DFT results

rhombohedral Mo2V2O11 (R-3m, #166) by HSE06 -> calculated minimum direct energy gap 1.76 eV, calculated electronic band gap Eg with SOC included 1.74 eV
γ-MoC (P-6m2) by r²SCAN -> net spin moment 0.00 μB/atom
Mg2InB2 (R-3m), spin-orbit: if heavy by r2SCAN with the coupling to phonons -> γ (r2SCAN, with SOC correction if any) 3.75 mJ/(mol K²)
monoclinic Mg2Sr2Sb3 (100) (C2/m, #12) by r2SCAN+rVV10 -> surface energy σ 0.67 J m-2